Simulation summary

PdNiIn2 (Fm-3m) / BEEF-vdW / E_form: -0.25 eV per atom